Computed values

DFT-LDA run on HfZr3Ti3Ga (P3m1) finished: calculated band-gap energy = 0.00 eV
HSE06 hybrid DFT run on Ti6NiBi2 (P-62m) finished: calculated band-gap energy = 0.00 eV
DD-r2SCANH run on C2H6Cl2SO (P2_1), under 4 GPa finished: calculated band-gap energy = 4.74 eV
HSE06 hybrid DFT run on Pt7Cu (Fm-3m), uniaxial [111] strain of +2% finished: calculated band-gap energy = 0.00 eV